r²SCAN+D4 predicts that GaTeI (space group Pnma) has an electron effective mass for density of states calculations of 0.85 m_e, a minimum energy separation to the next conduction band for states near the CBM of 0.00 eV, an electron effective mass in the lightest direction of 0.20 m_e, a m*e along the heaviest axis of 1.30 m_e, a vertical energy gap from the conduction band edge to the next band up of 0.08 eV and a hole density-of-states effective mass of 1.75 m_e.
r²SCAN+D4 gives LiSbSe₂ (space group P3̄m1) a volume of 22.8 A^3/atom.
r2SCAN predicts that WC-type ZrSe (space group P-6m2) has a magnetization M of 0.00 Bohr magnetons per atom.
r2SCAN gives hexagonal Na₃Sb (space group P6₃/mmc) a calculated Kane energy at the minimum direct band gap of 4.78 eV and a calculated offset of the absorption edge above Eg of 0.08 eV.
the Bethe-Salpeter equation (on r²SCAN's bands, from G0W0's gap) gives tetragonal YOCl (space group P4/nmm) (gap: G0W0) a calculated energy of the lowest optically active exciton (with Eg from G0W0) of 6.81 eV.
PBEsol gives antiperovskite Sc₃InB (space group Pm3̄m) a resistivity of a square wire of width 8 nm at room temperature of 129.1 μΩ cm.
r²SCAN+rVV10 predicts that HgTaS2 (space group R-3m) has an E_f of -0.87 eV per atom.
DD-r²SCANH with spin-orbit coupling gives Rb4Bi2O5 (space group P21/m) a calculated Eg of 4.42 eV.
PBEsol with the coupling to phonons gives Lu₂RuTl (space group P4/mmm) a Sommerfeld coefficient of 5.05 mJ/(mol K²).
r²SCAN+rVV10 predicts that Tl₂MgSe₄ (space group I4̄) has a volume of 28.9 A^3/atom.
r²SCAN, of the electrons alone, at long wavelengths predicts that KIn(OH)4 (space group C2) has a RI of 1.662 and a birefringence of 0.013.
PBE predicts that LaTcN₂ (space group P4/mmm) has a magnetization M of 0.00 Bohr magnetons per atom.
optB86b-vdW gives CaPbI₄ (space group Pmma) a magnetization M of 0.00 Bohr magnetons per atom.
r2SCAN gives LiGe (space group P6̄m2) a mass density of 4.08 g/cm^3, an E_coh of 2.86 eV per atom and a total density of states (TDOS) at EF of 0.314 per eV per atom. Measurements on LiGe (I41/a) find a density of 3.75 g/cm³.
r2SCAN gives Li₂CaTa₂O₇ (space group I4/mmm) an E_f of -3.02 eV per atom.
r2SCAN predicts that B32 LiZn has an intrinsic resistivity at 300 K of 7.5 μΩ cm.
r²SCAN+rVV10 predicts that Ca₂GaAlSi₂ (space group Imm2) has a magnetization M of 0.00 Bohr magnetons per atom.
r2SCAN predicts that YTiNbO₆ (space group P2₁/c) has a volume of 11.7 A^3/atom.
r2SCAN predicts that Cs₂LiInF₆ (space group Fm3̄m) has a high-frequency dielectric constant ε∞ (r2SCAN) of 2.36.
HSE06 predicts that Hg₂SCN (space group P1̄) has a calculated Eg of 1.15 eV.
r2SCAN predicts that NaNb₃B₈ (space group P6/mmm) has an intrinsic resistivity at 300 K of 15.8 μΩ cm.
PBEsol predicts that YRh₂Zn₃ (space group Cmm2) has a mass density of 8.42 g/cm^3 and a total density of states (TDOS) at EF of 0.44 per eV per atom.
r2SCAN gives NaGaGeO₄ (space group I4̄) a mass density of 3.82 g/cm^3, an energy relative to competing phases of 13 meV/atom and an E_coh of 4.71 eV per atom.
r2SCAN gives Na3SbS3 (space group P213) an E_f of -1.04 eV per atom.
r2SCAN predicts that DyReB₂ (space group Pnma) (remark: 4f moments left out) has a magnetization M of 0.00 Bohr magnetons per atom.
r2SCAN gives half-Heusler LiAuSb a r2SCAN electron-phonon resistivity at room temperature in the lowest-resistivity direction of 12.47 μΩ cm, a resistivity anisotropy ρ_max/ρ_min (r2SCAN) of 1, a phonon contribution to the resistivity at 77 K (Ziman formula, r2SCAN meta-GGA) of 2.35 μΩ cm, a phonon-limited temperature coefficient of resistivity α (r2SCAN, 300 K) of 0.354 % per K, a Drude relaxation time at room temperature (r2SCAN) of 9.7 fs and a Drude plasma frequency calculated with r2SCAN of 6.37 eV.
r2SCAN predicts that LiCaHg (space group P-6m2) has an E_f of -0.38 eV per atom.
r²SCAN+rVV10 predicts that LiCd₂SbI₂ (space group I4̄m2) has a mass density of 4.78 g/cm^3, an energy relative to competing phases of 38 meV/atom and an E_coh of 2.29 eV per atom.
r²SCAN, for the best-conducting or the mean polarisation predicts that Nb₂Pd (space group I4/mmm) has a ħω_p of the lowest plasmon (most conductive polarisation or polarisation average) of 10.69 eV.
r2SCAN gives CaPtIn₂ (space group Cmcm) a mass density of 8.51 g/cm^3, an energy relative to competing phases of -52 meV/atom, an E_coh of 3.97 eV per atom and a total density of states (TDOS) at EF of 0.40 per eV per atom.
r2SCAN predicts that antiperovskite MnFe₃N has a site magnetic moment (max.) of 3.74 μB, a μ0M of 2.41 T, an abs((N_↑ − N_↓)/(N_↑ + N_↓)) at EF of 69 % and a min(E_non-FM) − EFM of 49 meV per magnetic atom.
r²SCAN+rVV10 predicts that GeTe (space group Pnma) has a calculated Kane energy at the minimum direct band gap of 0.03 eV and a calculated offset of the absorption edge above Eg of 0.68 eV.